DFT-r2SCAN run on cubic Ba1 Gd2 O4 in Fd-3m (remark: without LO-TO splitting) finished: highest phonon wavenumber at q = 0 (without LO–TO splitting) = 545 cm^-1